| compound | symmetry | case | method | remark | result |
|---|---|---|---|---|---|
| SrLaCuS3 | Pnma | T/K = 300 | r2SCAN | - | frequency below which heat is carried (50%) 46 cm-1; frequency below which heat is carried (90%) 95 cm-1 |
| IrF3 (iridium(III) fluoride) | R-3c | - | r2SCAN+SOC | The undoped crystal's own electrons and holes change the coefficient by 10 μV/K or more up to 10¹⁸ per cm³ at 900 K, and the second set's often at heavier doping and lower temperature too. Those values hang on the gap, and on giving electrons and holes the same relaxation time. r2SCAN usually makes a gap too narrow. HSE06 gives these bands a gap of 3.11 eV | undoped conductivity over relaxation time (a, 900 K) 0.0011 ×10¹⁸ per Ω m s; undoped conductivity over relaxation time (c, 900 K) 0.0011 ×10¹⁸ per Ω m s |
| Ba2YAg5Se6 | C2/m | - | r2SCAN+rVV10 | - | rms displacement along one axis at 298 K (Ag) 0.157 Å; rms displacement along one axis at 298 K (Ba) 0.111 Å; rms displacement along one axis at 298 K (Y) 0.099 Å; rms displacement along one axis at 298 K (Se) 0.108 Å |
| IrPdB | Fdd2 | - | r2SCAN | - | superconducting temperature at other mu star (0.10) 0.40 K; superconducting temperature at other mu star (0.16) 0.00 K |
| MgGeTeO6 | P-31c | T/K = 600 | r2SCAN | - | median free path (heat carriers) 18 nm; median speed (heat carriers) 3.6 km/s; median lifetime (heat carriers) 4.2 ps |
| AgScCr2O8·2H2O | P-1 | - | r2SCAN | without LO-TO splitting | top optical phonon 3464 cm-1 |
| delafossite copper(I) ferrite | - | - | r2SCAN+U | - | mean phonon frequency (Cu) 158 cm-1; mean phonon frequency (Fe) 237 cm-1; mean phonon frequency (O) 457 cm-1 |
| ordered Cd0.5Zn0.5Te | R3m | - | r2SCAN+rVV10 | - | mean on site force constant (Cd) 88 N/m; mean on site force constant (Zn) 75 N/m; mean on site force constant (Te) 112 N/m |
| half-Heusler TiCoSb | F-43m | at 300 K | r2SCAN | - | cubic forces at classical thermal displacements percent of harmonic 13; four phonon percent of heat carrying phonons scattering 3; tunnelling percent of conductivity 0.00 |
| Rh(SO4)F | P-1 | holes | HSE06+SOC | - | Seebeck coefficient at 900 K (doping 1e+18 per cm³) 826 μV/K; Seebeck coefficient at 900 K (doping 1e+19 per cm³) 628 μV/K; Seebeck coefficient at 900 K (doping 1e+20 per cm³) 430 μV/K; Seebeck coefficient at 900 K (doping 1e+21 per cm³) 234 μV/K |
| In(SeO3)Cl | Pbca | T/K = 600 | r2SCAN+rVV10 | - | frequency below which heat is carried in 100 nm grains (50%) 46 cm-1; frequency below which heat is carried in 100 nm grains (90%) 136 cm-1 |
| perovskite terbium orthochromite | - | T/K = 600 | r2SCAN+U | - | lattice thermal conductivity (a) 4.7 W/(m K); lattice thermal conductivity (b) 4.6 W/(m K); lattice thermal conductivity (c) 4.5 W/(m K) |